Computed values

Calculations on diaspore-type ScO(OH) with DFT (r2SCAN) yield an avg. Bader vol. (Sc) of 8.5 Å^3, an avg. Bader vol. (O) of 14.7 Å^3 and an avg. Bader vol. (H) of 1.8 Å^3.